First-principles data

transition-state theory with Eckart tunneling on r²SCAN-D4//ωB97X-D3(BJ) gives the gas-phase ligand exchange SiH(CH3)3 + AlH3 → SiH2(CH3)2 + AlH2(CH3) (remark: not checked against measurements) a log10 of the rate constant in cm³ molecule⁻¹ s⁻¹ (100 °C, high-pressure limit) of -22.8, a log10 of the rate constant in cm³ molecule⁻¹ s⁻¹ (200 °C, high-pressure limit) of -20.9, a log10 of the rate constant in cm³ molecule⁻¹ s⁻¹ (300 °C, high-pressure limit) of -19.6 and a log10 of the rate constant in cm³ molecule⁻¹ s⁻¹ (400 °C, high-pressure limit) of -18.7.

HSE06 ΔSCF on r²SCAN+rVV10 geometries predicts that an F atom (in C4HF5; bonded to C; F-C 1.39 Å; one of 3 alike) of reacted hexafluorobutadiene (split into C4HF5 (with H from the slab, on N) and F (with no bond to the surface)) on NH2-terminated AlN(0001) with NH3 replacing NH2 on one in four of the top Al atoms (adsorption density 1.00 nm⁻²) (remark: not checked against measurements; the slab has an unscreened polarization field; other products may be lower) has a core-level F 1s binding-energy shift (relative to F bonded to C in gaseous C4F6, 1.31 Å from its heavy neighbour) of -4.68 eV.